First-principles data

## MgGa2SnN4 (I-42m)
HSE06 hybrid DFT results
computed smallest direct gap: 2.44 eV

## Be2Pb2AsP3 (C2)
HSE06 hybrid DFT results
computed smallest direct gap: 0.71 eV
computed electronic band gap Eg with SOC included: 0.52 eV

## ordered In0.5Al0.5N (Pna2_1)
HSE06 hybrid DFT results
computed smallest direct gap: 2.78 eV
computed electronic band gap Eg with SOC included: 2.77 eV
lab value: In0.5Al0.5N (alloy, wurtzite, P63mc): optical gap = 2.56 eV (film, sputtered on sapphire, degenerate n-type 10^20-10^21 cm-3, Burstein-Moss shifted)

## MgZnS2 (P-4m2)
HSE06 hybrid DFT results
computed smallest direct gap: 3.81 eV

## Ba2CuO2Se (P4/mmm)
HSE06 hybrid DFT results
computed smallest direct gap: 1.50 eV

## CuAu-ordered Ga0.5Al0.5As
HSE06 hybrid DFT results
computed smallest direct gap: 1.91 eV
computed electronic band gap Eg with SOC included: 1.73 eV

## Cu2AlBSe4 (I-4)
r2SCAN meta-GGA results
computed smallest direct gap: 1.83 eV

## CaAs2P (P-1)
HSE06 hybrid DFT results
computed smallest direct gap: 0.26 eV
computed electronic band gap Eg with SOC included: 0.26 eV